PBE+D3(BJ) gives an InAgAu3(11-20) slab (No. 156) (4.6-Å-thick slab) (remark: doubtful: it includes the strain energy of another functional's geometry) a surface energy γ of 1.0 J m⁻².
MACE-MPA-0 (machine-learned potential) gives TlCsI3 (No. 221) a ΔEf of -1.0 eV per atom.
GGA-PBEsol predicts that Sn2NbZr2Ta3 (No. 6) has a ΔEf of -0.2 eV per atom.
r²SCAN+rVV10 gives a 2D slab of ordered InTe0.5Se0.5 (No. 8) (2L) an electron effective mass m* of 0.17 mₑ.
GGA-PBEsol gives V_Co[0] in Al2CuCo (No. 123) (cell size N_atoms = 32) an average outward displacement of the defect's nearest neighbors of -0.059 Å and a maximum host-atom displacement of 0.060 Å.
GGA-PBEsol predicts that Ga7ZnPt4Li4 (No. 71) (dopants close together) has a minimum distance between the two zinc atoms of 3.015 Å.
r2SCAN meta-GGA predicts that AlGaSbAs (No. 24) has a computed Eg of 1.1 eV.
GGA-PBEsol gives the (1 0 0) surface plane of stishovite (silica) (No. 136) (4.2-Å-thick slab) a surface energy γ of 1.5 J m⁻². Experiment gives SiO2 (amorphous) a mean surface energy of 0.27 J/m² (surface enthalpy).
DFT-LDA predicts that the (100) surface of ScIrSi3 (I4mm) (8.1 Å film) has an electron work function of 4.7 eV.
GGA-PBEsol predicts that YNaSeS (No. 8) has a ΔEf of -1.8 eV per atom.
PBE+D3(BJ) predicts that HfSeTe (No. 10) has a unit-cell parameter a of 6.421 Å, a unit-cell parameter b of 3.789 Å, a unit cell dimension c of 6.555 Å, a crystallographic density Dx of 8.023 g cm⁻³, a mean nearest-neighbor separation of 2.737 Å and a lattice parameter β (conventional cell) of 92.01 °.
optB88-vdW predicts that InSbTe3 (No. 160) has a cell volume per atom of 34 Å^3/atom.
GGA-PBEsol gives a neutral I vacancy in La2Al2I (P63/mmc) (40-atom cell, from the pure elements) a ΔEf of 4.0 eV.
DFT-LDA gives the (10-10) surface of SnGe (P63mc) (11.1 Å film, hydrogen-capped) an ionization potential (IP) of 4.5 eV.
GGA-PBEsol predicts that a zincblende magnesium selenide(1 1 0) slab (No. 216) (10.5-Å-thick slab) has a computed Eg of 2.7 eV. Experimentally, bulk MgSe (zincblende, F-43m) has a band gap of 4.0 eV.
GGA-PBEsol predicts that a B2 FeCo(1 1 0) slab (No. 221) (11.9-Å-thick slab) has a surface energy γ of 2.7 J m⁻².
MS2 gives Ge2SnSiO8 (P-1) a directional harmonic mean hole mass ⟨1/mh*⟩⁻¹ of 1.401 mₑ.
HSE06 hybrid DFT predicts that Pb_Li (site 1 of 2) in Li4Ag3NaS4 (No. 215) (12.5% Pb doping) (remark: doubtful) has a cell spin magnetic moment of 0.499 μ_B and a maximum local spin moment of 0.161 μ_B.
r2SCAN meta-GGA predicts that Mn_Fe (12-fold site) in diiron arsenide (No. 129) (1 out of 16) has a substitutional energy of -0.2 eV.
GGA-PBEsol gives ordered Mg0.8Zn0.2O (No. 12) a unit-cell parameter a of 9.904 Å, a unit-cell parameter b of 2.990 Å and a unit cell dimension c of 7.314 Å.
SevenNet-l3i5+D3(BJ) (machine-learned potential) predicts that WSSe (R3m) has a cell volume per atom of 18 Å^3/atom.
MS2 gives I_Se in 2H-chromium diselenide (+1% equibiaxial strain parallel to (0001), I doping level 25%) (remark: doubtful: the moment doesn't fit the electron count, so bands are partly filled on this k-mesh) a cell spin magnetic moment of 4.748 μ_B and a maximum local spin moment of 2.502 μ_B.
optB88-vdW gives a 3C-silicon carbide(1 1 0) slab (4.6 Å layer with hydrogen surface passivation) an electron affinity (EA) of 2.6 eV.
r2SCAN meta-GGA gives V_F[0] in CdBaPF (No. 129) (32-atom cell, μi = μi(pure element)) a ΔEf of 6.7 eV.